| Crystal | Case | Method | Remark | Shortest Ni–N bond [Å] | max. Ni-N bond distance [Å] | Shortest Ni(adsorbate)–O(surface) bond length [Å] | Distance from Ni to the farthest surface O atom bonded to it [Å] | z coordinate relative to the highest non-hydrogen atom of the slab without adsorbate [Å] |
|---|---|---|---|---|---|---|---|---|
| low-cristobalite SiO₂ (101) facet terminated by single silanols at 4.9/nm² | Ni atom (in H3N2Ni; bonded to 2 N, and to 2 O of the surface) of the adsorbed product of the step O-Ni(acac)* + N2H4 → O-Ni(NHNH2)* + Hacac (earlier: Ni(acac)2 binds at O-H and loses acac as Hacac), coverage 0.61 per nm² | r²SCAN+rVV10 | the product may have lower forms | 1.81 | 1.86 | 1.83 | 1.99 | 0.7 |